Computed values

Crystal	Symmetry	System	Theory	Remark	Result
vanadium tantalum carbide VTaC2	C2/m	(100)-oriented surface, thickness t = 19.4 Å	r2SCAN+SOC	-	density of states within about 0.2 eV of the Fermi level 0.405 states/eV per atom
wolframite-type zinc molybdate	-	Se substitutional on Mo (Se_Mo), 1 out of 4	HSE06 hybrid DFT	-	substitution energy 6.30 eV
Mg-Zr-Rh-Zn compound MgZrRhZn	F-43m	Sn substitutional on Mg (Sn_Mg), 1 out of 8	HSE06 hybrid DFT	doubtful: it includes the strain energy of another functional's geometry	substitution energy -0.62 eV
scheelite-type barium tungstate	-	Gd substitutional on Ba (Gd_Ba), doped with 12.5% gadolinium	HSE06 hybrid DFT	-	largest spin moment on one atom 6.893 μB